r2SCAN gives tricadmium silicate (Cd3SiO5) (P4/nmm) a compression modulus of 140 GPa.
the study of adsorption in HSE06 (starting from r2SCAN's structures) gives the (010) surface plane of SrLaFeSnO6 (Pc) an OH adsorption energy (HSE06) of 0.16 eV.
r2SCAN+D4 gives CdBi (C2/m) a compression modulus of 38 GPa.
r2SCAN predicts that the (110) surface of Rb2Zn5As4 (Cmcm) has a surface energy per unit area of 0.5 J m⁻².
RPBE gives the (110) surface of Rb2NiO2 (I4/mmm) (slab: large) (remark: relaxed again to an a axis 6% longer than its try's) an energy of hydrogen adsorption with the revised Perdew–Burke–Ernzerhof (RPBE) functional of -0.19 eV.
r2SCAN predicts that RbNi2Al9 (P6/mmm) has a transport spin polarisation Pt (negative for minority spin) of 0.00 %, a smallest principal value of the plasma frequency tensor of 2.88 eV, a max. eigenvalue of the ωp tensor of 4.80 eV, a ρ × λ of 28.1 10⁻¹⁶ Ω m², a best-axis resistivity scaling figure of merit ρ0 × λ of 18.2 10⁻¹⁶ Ω m² and a resistivity times electron mean free path along the axis where the product is largest of 38.5 10⁻¹⁶ Ω m².
r2SCAN gives the He interstitial (He_i) in NbIrGe (Pnma) a change in total magnetic moment of the cell on adding one He atom of 0.00 μ_B.
r2SCAN+U predicts that hexagonal cesium manganese trifluoride has a compression modulus of 56 GPa.
r2SCAN predicts that MgGaAlO4 (Imma) has a density of 4.55 g cm⁻³, an energy relative to the most stable decomposition products of 18 meV atom⁻¹ and an atomization energy per atom of 5.61 eV atom⁻¹.
r2SCAN+rVV10 predicts that the (010) surface plane of HfBeBi (Cmcm) has a vacuum work function of 4.2 eV.
r2SCAN predicts that the (10-1) surface plane of monoclinic lanthanum oxyorthosilicate has an IP of 6.0 eV.
r2SCAN gives TbRhSn (P-62m) a density of 10.02 g cm⁻³, an energy relative to the most stable decomposition products of -68 meV atom⁻¹ and a density of states at the Fermi energy of 0.68 per eV per atom.